Simulation summary

According to PBEsol, tetragonal Ca2CoO2Cl2 (I4/mmm, No. 139) has a density of 3.705 g cm⁻³, a mean nearest-neighbor separation of 2.274 angstrom, a lattice constant a of 3.868 angstrom, a cell length c of 14.50 angstrom and a ⟨dNN⟩ (Co site, 4-fold coordination) of 1.934 angstrom.
At the PBE level, HfTi3O8 (C2/m) (+1% biaxial strain in the (100) plane) (remark: doubtful) shows an average electron effective mass of 0.92 m_e.
According to SevenNet-0 (machine-learned potential), trigonal BaSnCO (P3m1, No. 156) (under 2 GPa pressure) has a V/N of 19.8 Å³/atom.
According to optB88-vdW, orthorhombic Ca3La3Sn2 (Pmmm, No. 47) has a formation enthalpy of -0.42 eV per atom.
At the PW91 level, hexagonal TiSiC2 (P6_3mc, No. 186) (-4.5% axial strain along [1-100] at fixed cross-section) shows a directionally averaged hole effective mass (harmonic mean) of 0.449 m_e.
According to vdW-DF-cx, orthorhombic MnMg3SeTe3 (Amm2, No. 38) (under 4 GPa pressure) has a maximum local spin moment of 4.357 μ_B.
According to PBE, BaCdF4 (P4/mmm) (remark: without LO-TO splitting) has a highest-frequency Γ mode without LO–TO splitting of 354 cm-1.
At the HSE06@PBE level, monoclinic CdSnO2 (P2_1/m, No. 11) (using the MgSnO2 cell parameters) shows a calculated direct band gap of 1.869 eV.
At the PBE level, rhombohedral SnC (R3m, No. 160) shows a lowest zone-center optical phonon frequency (negative if imaginary) of 64.73 cm-1.
At the PBEsol level, orthorhombic Co3Cu (Cmmm, No. 65) shows a formation enthalpy of 0.12 eV per atom.
According to MACE-MPA-0 (machine-learned potential), orthorhombic CaCdO2 (Pmma, No. 51) (using the CaPbO2 cell parameters) has a frequency of the highest optical mode at Γ in the computed cell of 328.5 cm-1.
According to HSE06, orthorhombic Al3PAs2 (Imm2, No. 44) has a calculated E_gap of 2.11 eV.
According to HSE06@PBE, LuAgPF (R3m) (at 8 GPa) has a calculated direct band gap of 1.624 eV.
According to PET-OMAD-S (machine-learned potential), trigonal ZrNb2N3 (P-3m1, No. 164) has a V/N of 10.9 Å³/atom.
According to PBEsol, YAu2 (I4/mmm) has a density of 13.26 g cm⁻³, a mean nearest-neighbor separation of 2.974 angstrom, a lattice constant a of 3.678 angstrom, a cell length c of 8.937 angstrom and a ⟨dNN⟩ (Y site, 10-fold coordination) of 2.993 angstrom. As measured, it has a = 3.691, c = 8.959 Å (MoSi2 type).
According to vdW-DF-cx, monoclinic Ti2GeSi3 (C2, No. 5) (-4.5% (001) biaxial strain, out-of-plane dimension fixed) has an average DOS within approximately ±0.2 eV of the Fermi level of 0.358 states/eV per atom.